ωB97M-V//ωB97X-D3(BJ) run on process e⁻ + C2F5CN → C2F5 + CN⁻ (dissociative attachment, gas phase), parent molecule: pentafluoropropionitrile (remark: not checked against measurements) finished: 0 K thermochemical limit for the reaction = 0.80 eV
B2GP-PLYP-D3(BJ)//ωB97X-D3(BJ) run on dissociative electron ionisation of an isolated BF2(NH2) molecule giving neutral BF(NH2), F⁺ and 2 outgoing electrons (remark: not checked against measurements) finished: 0 K thermochemical limit for the reaction = 24.62 eV
r²SCAN-D4//ωB97X-D3(BJ) run on the gas-phase dissociative ionization e⁻ + MoCp(CO)2 → MoCp(CO) + CO⁺ + 2 e⁻ (remark: not checked against measurements; a ground state's spin is unsure) finished: 0 K thermochemical limit for the reaction = 16.21 eV
PBE0-D3(BJ)//ωB97X-D3(BJ) run on dissociative electron ionisation of an isolated AlHCl2 molecule giving neutral AlHCl, Cl⁺ and 2 outgoing electrons (remark: not checked against measurements) finished: 0 K thermochemical limit for the reaction = 17.89 eV
B2GP-PLYP-D3(BJ)//ωB97X-D3(BJ) run on the gas-phase ion-pair formation e⁻ + IrMe(CO)3 → IrMe(CO)2⁻ + CO⁺ + e⁻ (remark: not checked against measurements) finished: 0 K thermochemical limit for the reaction = 14.21 eV
r²SCAN-D4//ωB97X-D3(BJ) run on the gas-phase dissociative ionization e⁻ + CH2ClBr → CH2Br + Cl⁺ + 2 e⁻ finished: 0 K thermochemical limit for the reaction = 16.25 eV
r²SCAN-D4//ωB97X-D3(BJ) run on GeCl3⁻ formation through loss of neutral SiH3O in DEA to gaseous GeCl3(OSiH3) (remark: not checked against measurements) finished: 0 K thermochemical limit for the reaction = 0.33 eV
PBE0-D3(BJ)//ωB97X-D3(BJ) run on the gas-phase dissociative ionization e⁻ + TeHBr → TeH⁺ + Br + 2 e⁻ (remark: not checked against measurements) finished: 0 K thermochemical limit for the reaction = 11.15 eV
ωB97M-V//ωB97X-D3(BJ) run on dissociative electron ionisation of an isolated SiCl3(SH) molecule giving neutral SiCl2(SH), Cl⁺ and 2 outgoing electrons (remark: not checked against measurements) finished: 0 K thermochemical limit for the reaction = 17.68 eV
B2GP-PLYP-D3(BJ)//ωB97X-D3(BJ) run on the gas-phase ion-pair formation e⁻ + GaH3(OH2) → GaH2(OH2)⁺ + H⁻ + e⁻ (remark: not checked against measurements) finished: 0 K thermochemical limit for the reaction = 8.65 eV
r²SCAN-D4//ωB97X-D3(BJ) run on gas-phase dissociative electron attachment e⁻ + AlMe3(NCMe) → AlMe2(NCMe)⁻ + CH3, NCMe: acetonitrile (remark: not checked against measurements) finished: 0 K thermochemical limit for the reaction = 2.33 eV
PBE0-D3(BJ)//ωB97X-D3(BJ) run on electron-impact cracking of CF3CF2CH3 gas to CH3CF2CF2⁺ + F + 2e⁻, parent molecule: 1,1,1,2,2-pentafluoropropane finished: 0 K thermochemical limit for the reaction = 13.80 eV
B2GP-PLYP-D3(BJ)//ωB97X-D3(BJ) run on ionizing electron–molecule collision e + Ga(O2CH) → O2CH + Ga⁺ + 2e in the gas phase (remark: not checked against measurements) finished: 0 K thermochemical limit for the reaction = 10.90 eV
PBE0-D3(BJ)//ωB97X-D3(BJ) run on Cl atom elimination from SnCl3(NCO) upon gas-phase electron capture to leave the SnCl2(NCO)⁻ anion (remark: not checked against measurements) finished: 0 K thermochemical limit for the reaction = -0.57 eV
B2GP-PLYP-D3(BJ)//ωB97X-D3(BJ) run on gas-phase dissociative ionization e⁻ + TaCl4(StBu) → TaCl3(StBu)⁺ + Cl + 2 e⁻ (remark: not checked against measurements) finished: 0 K thermochemical limit for the reaction = 10.12 eV
CCSD(T)//ωB97X-D3(BJ) run on gas-phase dissociative ionization e⁻ + SiMe2(nBu) → SiMe2⁺ + nBu + 2 e⁻ (remark: not checked against measurements) finished: 0 K thermochemical limit for the reaction = 10.37 eV